A Sn dopant on an In site (Sn_In) in InPO₄ (indium phosphate) (space group #141) (1 of 6 replaced) was studied in DD-RSH-CAM (remark: doubtful), where its total spin magnetic moment of the cell equals 0.500 Bohr magnetons and its largest on-site spin moment equals 0.189 Bohr magnetons.